Calculated properties

Formula & Symmetry & System & Functional & Remark & Result \\
\hline
Ga$_2$O$_3$ with an amorphous structure & - & O atom (bonded to 3 Ga; 3.07 Å from the defect) at an O vacancy holding one H (charge -1; as H on metal; the missing O was bonded to 4 Ga; nearest metals Ga at 1.9 Å, Ga at 2.1 Å, Ga at 2.2 Å, Ga at 2.3 Å and Ga at 3.2 Å) & HSE06 on r2SCAN geometries & such values missed their lab check; a learned potential made the glass; metals trap two of the electrons, and in HSE06 such forms are almost never as stable as charge +1 & ¹⁷O quadrupolar coupling constant C_Q 4.70 MHz \\
reaction Ta(N(CH3)2)(NH)* → Ta(N(CH3)2)* + NH* on N-terminated ε-TaN(10-11) & - & - & rev-vdW-DF2 & this method missed its lab check; the saddle has no imaginary mode on a rigid slab & activation barrier relative to the adsorbed reactant 0.80 eV \\
beta-Si$_3$N$_4$ & - & ($\mathrm{C_{Si}}$ + $\mathrm{O_{N}}$) complex, charge -2, spin 1/2, on the N site with 3 Si at a mean 1.74 Å, about C1 symmetry, nucleus: Si with 4 N at 1.72 to 1.77 Å, 3.04 Å from the atom with the most spin & DFT-HSE06 & the isotropic part lacks core polarization & isotropic HFCC of ²⁹Si -17.8 MHz; ²⁹Si dipolar hyperfine coupling T (A∥ = a$_{iso}$ + 2T) -2.61 MHz \\
gas-phase dissociation Ga(CH2tBu)Cl2 → Ga(CH2tBu)Cl + Cl & - & - & B2GP-PLYP-D3(BJ)//ωB97X-D3(BJ) & not checked against measurements & ΔE$_{diss}$(0 K) 4.34 eV \\
Al/Sc-terminated Al$_3$Sc(111) with adsorbed CH$_3$N(CH$_2$)CH$_3$ & - & - & rev-vdW-DF2 & - & Bader net charge Q$_{ads}$ -0.68 e; adsorption-induced work function change at a coverage of one adsorbate per 1.16 nm² -0.70 eV; highest-frequency harmonic mode of the adsorbate 3023 1/cm \\
the reaction TiI3* → TiI2* + I* on Si/Ti-terminated Ti5Si3(0001) & - & - & harmonic transition-state theory on rev-vdW-DF2 & this method missed its lab check on barriers; the program warned about an electronic state; the saddle is mainly another motion than the bond's breaking & log10 k$_b$ (s⁻¹ per site, unit coverages) at 300 °C 7.1 \\
alpha-quartz SiO2 & P3221 & C on O's site next to interstitial F, charge +1, C1 symmetry & HSE06 at r2SCAN's lattice & - & bond length r(F–C) in the defect centre 1.264 Å \\
AgAuZn$_2$ & Fm-3m & - & RPBE + Boltzmann transport with electron-phonon scattering & the same calculation in r2SCAN missed its lab check & phonon-limited electrical resistivity at 295 K 8.52 μΩ cm; phonon-limited electron mean free path at 295 K, calculated as ρλ divided by the phonon-limited resistivity 10.4 nm \\